Crystal & Space group & Case & Method & Remark & Defect formation energy [eV] \\
\hline
rhombohedral SrMg9Y2 & R-3m & neutral antisite Mg on the Y sublattice, 48 atoms per supercell, pure elements as reference & PET-OMAD-S (machine-learned potential) & - & 0.36 \\
Rb2TlInO4 & P2/m & neutral Rb vacancy (site 2 of 2), 32-atom cell, from the pure elements & WC & doubtful: it includes the strain energy of another functional's geometry & 3.13 \\
Mg5Pt6Al & Immm & neutral Mg vacancy (site 1 of 3), 24-atom cell, from the pure elements & DFT-PBEsol & - & 2.31 \\
SrPd2Zn & C2/m & neutral Pd vacancy, 36-atom cell, from the pure elements & BEEF-vdW & doubtful: it includes the strain energy of another functional's geometry & 1.69 \\
orthorhombic GaTaO4 & Pnc2 & neutral Ta vacancy, 24 atoms per supercell, pure elements as reference & MACE-MPA-0 (machine-learned potential) & - & 16.74 \\
WMo2AlN4 & P3m1 & neutral H interstitial, 32-atom cell, from the pure elements & optPBE-vdW & doubtful: it includes the strain energy of another functional's geometry & -0.28 \\
trigonal YIrBi & P31m & neutral Y interstitial, 27 atoms per supercell, pure elements as reference & r²SCAN+D3(BJ) & - & 2.35 \\
tetragonal Pt5SnP & P4/mmm & neutral Pt vacancy (12-fold site), 28 atoms per supercell, pure elements as reference & PET-MAD-S 1.6 (machine-learned potential) & - & 0.54 \\
tetragonal Li3MgAl4 & P-4m2 & neutral antisite Mg on the Al sublattice (next to 4 Al and 8 Li), 32 atoms per supercell, pure elements as reference & r²SCAN+D3(BJ) & doubtful: it includes the strain energy of another functional's geometry & 0.04 \\
Ca3LaZn8 & P3 & neutral Zn vacancy (site 3 of 4), 36-atom cell, from the pure elements & DFT (LDA) & doubtful: it includes the strain energy of another functional's geometry & 1.07 \\
tetragonal Sn4S5 & I4/m & neutral H interstitial defect, in the sulfur-rich limit, using a cell of 36 atoms & DFT-HSE06 & doubtful: it includes the strain energy of another functional's geometry & -0.18 \\
cubic Ti4P3 & I-43d & neutral Ti vacancy, in the phosphorus-rich limit, using a cell of 28 atoms & DFT-HSE06 & doubtful: it includes the strain energy of another functional's geometry & -0.01 \\
rhombohedral Ca2Rh3Zn & R-3m & neutral Ca vacancy, 24 atoms per supercell, pure elements as reference & DFT-PBEsol & - & 2.90 \\
trigonal MgCd4Zn3O8 & P3m1 & neutral Zn vacancy (site 2 of 3), 48 atoms per supercell, pure elements as reference & PET-OMat-S (machine-learned potential) & - & 4.61 \\
monoclinic YSc3Al2N6 & P2/m & neutral antisite Y on the Sc sublattice (site 2 of 2), 24 atoms per supercell, pure elements as reference & AM05 & doubtful: it includes the strain energy of another functional's geometry & 0.52 \\
trigonal Al6As5Sb & P3m1 & neutral antisite As on the Al sublattice (site 4 of 6), 48 atoms per supercell, pure elements as reference & MACE-MPA-0 (machine-learned potential) & - & 1.91 \\
Y3Sc3IrTe2 & P31m & neutral Sc vacancy, 27-atom cell, from the pure elements & DFT-PBEsol & - & 1.68 \\
tetragonal Ca2MgPd3Sb4 & P-4m2 & neutral Sb interstitial, 30 atoms per supercell, pure elements as reference & PET-OMat-S (machine-learned potential) & - & 1.72 \\
La2Pd3RuGe4 & P-4m2 & neutral Ru-on-Pd antisite (5-fold site), 30-atom cell, from the pure elements & r²SCAN+SOC & doubtful: it includes the strain energy of another functional's geometry & 0.78 \\
orthorhombic In2PSb & Ima2 & neutral Sb vacancy (site 2 of 2), 32 atoms per supercell, pure elements as reference & DFT-r2SCAN & - & 1.95 \\
tetragonal Mg14YSc & P4/mmm & neutral H interstitial defect, 64 atoms per supercell, pure elements as reference & DFT-r2SCAN & - & -0.15 \\
In2Al3P5 & Cm & neutral Al vacancy (site 1 of 3), 30-atom cell, from the pure elements & DFT-PBEsol & - & 3.65 \\
La2NbIr4Ge3 & P-4m2 & neutral Ge vacancy (4-fold site), 30-atom cell, from the pure elements & DFT-PBEsol & - & 3.42 \\
hexagonal V2Ir3Pt3 & P-6m2 & neutral antisite Ir on the Pt sublattice, 24 atoms per supercell, pure elements as reference & OFR2 & doubtful: it includes the strain energy of another functional's geometry & -0.20 \\